First-principles data

HSE06 hybrid DFT gives CaO2S2Sr3 (Cmmm, No. 65) (remark: doubtful: it includes the strain energy of another functional's geometry) an energy of mixing from Sr3CaO4 and Sr3CaS4 in the Cmmm structure of 281.4 meV/atom.